DFT results

| Formula | Symmetry | Case | expt. | Theory | Remark | Result |
|---|---|---|---|---|---|---|
| stannite Cu2HgSiTe4 | I-42m, No. 121 | - | - | PET-OMAD-S (machine-learned potential) | - | heat of formation -0.07 eV per atom |
| PtNiCoAl3 | P4mm, No. 99 | - | - | MACE-MPA-0 (machine-learned potential) | - | stiffness matrix element C44 101.1 GPa; Poisson's ratio νH in the Hill approximation 0.353; longitudinal sound velocity vl (polycrystalline) 5.606 km s⁻¹; polycrystalline transverse sound velocity 2.675 km s⁻¹; Debye temperature from elastic constants 383.8 K |
| TiSeTe | P63mc, No. 186 | - | TiSeTe (CdI2 type, P-3m1): density 5.79 g/cm³ (X-ray diffraction) | r²SCAN+D3(BJ) | - | ρ 5.604 g cm⁻³; average nearest-neighbor distance ⟨dNN⟩ 2.614 Å; cell parameter a 3.646 Å; lattice constant c 13.10 Å; ⟨d⟩ from the Ti site to its 6 NNs 2.656 Å |
| CuCdAlS3 | Cm, No. 8 | - | - | DFT (LDA) | - | cell volume per atom 19.6 Å³/atom |
| Al2SeSBr2 | P-1 | - | - | rVV10 | doubtful: it relaxed to a cell whose proportions differ from the given one's by over 8% | directional harmonic mean hole mass ⟨1/mh*⟩⁻¹ 0.859 mₑ; G_VRH 9.74 GPa; Young's modulus (Voigt–Reuss–Hill average) 24.75 GPa; Poisson's ratio νH in the Hill approximation 0.270 |
| InAl3N3As | P3m1, No. 156 | - | - | DFT-PBEsol | - | heat of formation -0.57 eV per atom |
| RhPt2Sn | P4/mmm, No. 123 | ε_[110] = +1.2%, uniaxial | - | r²SCAN+SOC | - | calculated electronic band gap 0.00 eV |
| Ba2MnZn2As2O2 | I4/mmm | +0.5% biaxial strain in the (001) plane | - | PET-OMat-S (machine-learned potential) | without LO-TO splitting | ω_max(Γ) 399 1/cm |
| Ca2ScTaO6 | R-3, No. 148 | - | - | SevenNet-0 (machine-learned potential) | - | G_VRH 51.20 GPa; Young's modulus (Voigt–Reuss–Hill average) 137.6 GPa; stiffness matrix element C11 279.2 GPa; stiffness matrix element C12 122.3 GPa; stiffness matrix element C13 83.23 GPa; stiffness matrix element C33 209.1 GPa |
| SrRhGa | P4/nmm | +1.5% biaxial strain in the (001) plane, other dimensions held | - | DFT-HSE06 | - | lowest zone-centre optic mode frequency (negative when imaginary) 89.08 1/cm |
| MgRh5 | P-62m, No. 189 | (0001) plane strained biaxially by +1% | - | DFT (LDA) | - | density of states within about 0.2 eV of the Fermi energy 1.267 states/eV per atom |
| BeZnS2 | R3m, No. 160 | (0001) plane strained biaxially by -1.6% | - | DFT-PBEsol | - | calculated minimum direct energy gap 3.150 eV |